At the DFT-r2SCAN level, a free-standing 1.19 nm thick (111) film of Ag in Fm-3m (5 atomic layers, with 6.9 O atoms/nm² adsorbed in an ordered layer on the top face) (remark: magnetic here, unlike the bulk, perhaps spuriously) shows a relaxed d_1,2 (top layer = 1) of 2.370 angstrom, a relaxed d_2,3 (top layer = 1) of 2.363 angstrom and a relaxed d_3,4 (top layer = 1) of 2.369 angstrom. At the DFT-r2SCAN level, a substrate-free layer, 5.05 nm thick, parallel to the (110) plane of RhAl (rhodium aluminide) in #221 (24-layer slab) shows a relaxed d_1,2 (top layer = 1) of 2.109 angstrom, a relaxed d_2,3 (top layer = 1) of 2.100 angstrom and a relaxed d_3,4 (top layer = 1) of 2.103 angstrom. According to DFT-r2SCAN, a substrate-free layer, 1.91 nm thick, parallel to the (111) plane of TaN (tantalum mononitride) in #225 (15-layer slab, Ta-terminated on both sides) has a relaxed d_1,2 (top layer = 1) of 1.168 angstrom, a relaxed d_2,3 (top layer = 1) of 1.230 angstrom and a relaxed d_3,4 (top layer = 1) of 1.289 angstrom. According to DFT-r2SCAN, a substrate-free layer, 1.19 nm thick, parallel to the (101) plane of MoSi2 (molybdenum disilicide) in #139 (12-atomic-layer slab, Si-terminated on both sides, unrelaxed spacing of 0.99 Å to the subsurface Mo layer, ordered Cl adlayer of 7.4 atoms/nm² on the top surface) has a relaxed d_1,2 (top layer = 1) of 0.777 angstrom, a relaxed d_2,3 (top layer = 1) of 0.988 angstrom and a relaxed d_3,4 (top layer = 1) of 0.938 angstrom. According to DFT-r2SCAN, a substrate-free layer, 4.94 nm thick, parallel to the (110) plane of W (tungsten) in #229 (22-layer slab) has a relaxed d_1,2 (top layer = 1) of 2.161 angstrom, a relaxed d_2,3 (top layer = 1) of 2.253 angstrom and a relaxed d_3,4 (top layer = 1) of 2.243 angstrom. According to DFT-r2SCAN, a substrate-free layer, 1.08 nm thick, parallel to the (001) plane of Al3Zr (zirconium trialuminide) in #139 (D0_23 structure, 7-layer slab, both surfaces Al-terminated, cut plane 2.14 Å above the next mixed Al/Zr layer) has a relaxed d_1,2 (top layer = 1) of 2.073 angstrom, a relaxed d_2,3 (top layer = 1) of 0.074 angstrom and a relaxed d_3,4 (top layer = 1) of 2.044 angstrom. According to DFT-r2SCAN, a substrate-free layer, 3.9 nm thick, parallel to the (100) plane of PtAl in #198 (32 atomic layers, both surfaces Al/Pt-terminated and cleaved 0.92 Å above the next Al/Pt layer) has a relaxed d_1,2 (top layer = 1) of 0.731 angstrom, a relaxed d_2,3 (top layer = 1) of 1.617 angstrom and a relaxed d_3,4 (top layer = 1) of 0.859 angstrom.